Simulation summary

* Co3 Ir5 Nb4 (space group P2/m, no. 10): HSE06 hybrid DFT (remark: doubtful: the cell and its end members may not have kept one structure) alloy formation enthalpy from the Fd-3m parent compounds NbCo2 and NbIr2 -341.8 meV per atom